{"compound": "scandium lead niobium oxide (ScPb₂NbO₆)", "space_group": "Amm2", "system": "-3% (100) biaxial strain", "method": "DFT (PBE)", "distance from scandium to the furthest atom in its first coordination sphere [Å]": 2.195, "strain component in the direction normal to (100) [%]": 2.141}
{"compound": "h-BN", "system": "+2% (0001) biaxial strain", "method": "DFT (LDA)", "remark": "doubtful", "hole effective mass m_h* harmonically averaged over directions [m0]": 0.941}
{"compound": "HfTiNb2N4", "space_group": "Pmm2", "system": "+1.5% biaxial strain in the (001) plane", "method": "DFT (PBEsol)", "cell volume per atom [A^3/atom]": 10.6}
{"compound": "zinc-blende BP", "space_group": "F4̄3m", "system": "-2.4% (110) biaxial strain", "method": "DFT (PBEsol)", "E_strain [meV atom⁻¹]": 19.24, "mean biaxial stress (tension positive) [GPa]": -11.39}
{"compound": "TiMoN2", "space_group": "P-3m1", "method": "PBEsol+SOC", "cell volume per atom [A^3/atom]": 9.6}
{"compound": "AuCuSn₂ intermetallic", "space_group": "Pmma", "method": "PET-OMat-S (machine-learned potential)", "Voigt–Reuss–Hill shear modulus [GPa]": 22.34, "Young's modulus (Voigt–Reuss–Hill average) [GPa]": 60.73}
{"compound": "cubic Rb₂SiF₆", "method": "DFT (PBE)", "unit-cell edge length a [Å]": 8.638, "ρ [g/cc]": 3.225, "average nearest-neighbor distance [Å]": 2.023, "distance from rubidium to the closest atom in its first coordination shell [Å]": 3.086, "distance from rubidium to the furthest atom in its first coordination sphere [Å]": 3.086, "experiment": "a = 8.47 Å (J1_1 (K2PtCl6 type), diffraction), density 3.332 g/cm³"}
{"compound": "B2 CuZr", "method": "DFT (PBEsol)", "enthalpy of formation [eV per atom]": -0.11}